ordered Mg0.25Hg0.75Se (Pm) by MACE-MPA-0 (machine-learned potential) (remark: without LO-TO splitting) -> highest optical phonon frequency at Γ 246 cm^-1
LiAg (Cmcm) by PBE -> mean density of states in a window of roughly ±0.2 eV centred on EF 0.277 states/eV per atom, Fermi-surface average of vF 9.521 10⁵ m/s
TaV5N6 (P-6m2), with the lattice vectors of TaW5N6 by PBE -> nearest-neighbor distance averaged over all atoms 2.195 angstrom, ⟨d⟩ from the V site to its 6 NNs 2.190 angstrom
ordered Ta0.5Nb0.5P (Imm2) by PBE -> V/N 15.9 A^3/atom
TaZr2W4Al (P4/mmm) by MACE-MPA-0 (machine-learned potential) -> bulk modulus B0 185 GPa
BiCl (C2/m) by rev-vdW-DF2 -> hole effective mass (harmonic mean over directions) 0.273 m_0
NaSnFBr2 (P4/mmm) by PBE -> conduction-band effective mass 0.51 m_0
RuCoNiSi6 (P3m1) by SevenNet-l3i5 (machine-learned potential) -> V/N 13.6 A^3/atom